Calculated properties

Ag6In5Ga (Immm, orthorhombic) / r2SCAN meta-GGA / number of 4s electrons per gallium atom in filled states 1.4 / centre of gravity of the occupied Ga 4s states with respect to the Fermi energy -5.72 eV / number of 4p electrons per gallium atom in filled states 2.3 / centre of gravity of the occupied Ga 4p states with respect to the Fermi energy -3.53 eV